Formula, Symmetry, Method, Photon-energy span of the optically clear window above the lowest-lying plasmon mode [eV], Width of the energy window where the principal components of Re ε differ in sign [eV], C*, L* colour parameter, a* (CIE 1976 L*a*b*), Yellowness (b*)
NdO4Sr3, Pm-3m, r²SCAN+rVV10, 2.71, 0.00, 69, 46, 38, 57
LiS3Y2, C2/m, DFT (r2SCAN), 0.00, 0.00, 18, 30, 2, -18